{"formula": "methylated amorphous SiO2 (a model of SiOCH), with 2.8 Si-CH3 and 1.4 OH per nm²", "case": "reaction C-H* + RuO4 → C-(RuO4·H)* at a full inhibitor layer of HCOOH (bound by HCOOH + OH* → CHO2* + H2O; 1.4 per nm²), 1.45 nm² cell, gas at 10 Pa", "xc": "transition-state theory on ωB97M-V//r2SCAN+rVV10", "remark": "not checked against measurements; its electronic state is in doubt; one patch of a glass that a learned potential made; the slab may have a lower form; with estimated vibrations", "log10 of the forward rate constant from the adsorbed state (s⁻¹) at 250 °C": -0.5}
{"formula": "amorphous indium gallium zinc oxide with an atomic ratio of In:Ga:Zn = 3:1:1", "case": "In atom (neighbours O at 2.13, 2.16, 2.24, 2.26 and 2.28 Å; H at 1.84 Å; nearest metal Ga at 3.01 Å; 1.84 Å from the defect) at an O vacancy holding one H (charge 0; as H on metal; the missing O was bonded to 3 In; nearest metals In at 2.0 Å, In at 2.1 Å, In at 2.1 Å, Ga at 3.5 Å and In at 3.8 Å)", "xc": "HSE06 on r2SCAN geometries", "remark": "not checked against measurements; a learned potential made the glass; it may ionize in a larger cell; this method's Ga and In couplings were 30 to 70% too small in two measured radicals; the isotropic part lacks core polarization; this form is never the stable one in HSE06", "¹¹⁵In isotropic hyperfine coupling constant [MHz]": 148, "¹¹⁵In A-tensor principal value (smallest by absolute value) [MHz]": 137, "¹¹⁵In HFCC (intermediate-magnitude principal component) [MHz]": 138, "largest-magnitude principal value of the ¹¹⁵In hyperfine tensor [MHz]": 168}
{"formula": "Ir(CH3C(O)CC(CH3)O)(CO)2 adsorbed on Ir(111) precovered with 5.0 O per nm²", "case": "periodic surface cell of 1.61 square nanometres", "xc": "rev-vdW-DF2", "shortest iridium-iridium bond from adsorbate to surface [Å]": 2.59, "shortest O–Ir bond length between adsorbate and surface [Å]": 2.06, "shortest C–Ir bond length between adsorbate and surface [Å]": 2.10, "longest C–C bond in the adsorbed species [Å]": 1.51, "longest C–O bond in the adsorbed species [Å]": 1.28, "longest Ir–C bond in the adsorbed species [Å]": 2.24}
{"formula": "intermediate of the gas-phase reaction Hf(CH3O)3Cp + Si(NH2)4 → Hf(CH3O)3(NH2) + Si(NH2)3(cyclo[CHCHCHCHCH])", "case": "singlet, with both the old and the new bonds; second reactant: a molecular model of an amino group; surface modeled: silicon nitride", "xc": "PW6B95-D3(BJ)//ωB97X-D3(BJ)", "remark": "not checked against measurements", "relative enthalpy at 298 K (vs. separated reactants) [kJ/mol]": 65.5}
{"formula": "F-covered TiN(100) at a coverage of 1.4 F atoms/nm², starting from the clean surface", "case": "reaction HF(g) → F(surface) + 1/2 H2(g), in-plane supercell area: 0.71 nm2", "xc": "RPBE//r2SCAN+rVV10", "remark": "not checked against measurements", "mean ΔE_rxn from zero up to this coverage [eV]": -1.44}
{"formula": "AlI3⁻ production from (AlI3)2(g) by electron attachment with loss of neutral AlI3", "xc": "ωB97M-V//ωB97X-D3(BJ)", "remark": "not checked against measurements", "thermodynamic threshold energy at 0 K [eV]": -0.58}
{"formula": "the gas-phase reaction As(OEt)3 → AsH(OEt)2 + MeCHO", "xc": "ωB97M-V//PBE0-D3(BJ)", "remark": "not checked against measurements", "heat of reaction at 298 K (ΔH, negative if exothermic) [kJ/mol]": 105.4, "ΔrG (298 K, 1 bar) [kJ/mol]": 53, "ΔrG (500 K, 1 bar) [kJ/mol]": 15, "ΔrG (700 K, 1 bar) [kJ/mol]": -23}
{"formula": "Mo-Mo contact between bcc (110) faces with interfacial Si at 7.1 at/nm²", "case": "stack order bottom → top, close-packed rows ∥", "xc": "r2SCAN + Landauer transport", "remark": "this method missed its lab check on sharp joins of pure metals; an idealized interface; a lower structure may exist", "RA product [fΩ m²]": 1.20, "average reflection probability R [%]": 58.1, "area-normalized Landauer conductance [×10¹⁵ S/m²]": 0.4853}
{"formula": "gas-phase dissociative ionization e⁻ + TaEtCl → TaEt + Cl⁺ + 2 e⁻", "xc": "PBE0-D3(BJ)//ωB97X-D3(BJ)", "remark": "not checked against measurements; a ground state's spin is unsure", "thermodynamic threshold energy at 0 K [eV]": 18.22}
{"formula": "first intermediate in the aqueous cleavage of the Si-O bond of Si(OH)2F-OSi(OH)3 (a cluster model of SiO2) by HF with H3O⁺", "case": "3 further explicit waters, etchant at 1 mol/L, its parts already together, associative path; at this point: adduct", "xc": "ωB97M-V/SMD//B3LYP-D4", "Wiberg bond index (WBI) for the Si-O bond to the departing group": 0.64, "partial charge on the central Si from IAO population analysis [e]": 1.97, "partial charge on the leaving oxygen from intrinsic atomic orbital analysis [e]": -1.02}
{"formula": "ThCr2Si2-type SrCo2Si2", "sg": "I4/mmm", "case": "r2SCAN structure", "xc": "r2SCAN + SOC", "mean Fermi velocity vF [×10⁵ m/s]": 5.45}
{"formula": "zinc sulfide", "sg": "F-43m, cubic", "case": "slip by 1/2[1-10] on the (111) plane, on the shuffle plane, electron density ne = 2×10²⁰ /cm³ (free carriers)", "xc": "LDA on r2SCAN geometries", "remark": "not checked against measurements", "unstable stacking fault energy γ_usf with in-plane relaxation also allowed [mJ/m²]": 841}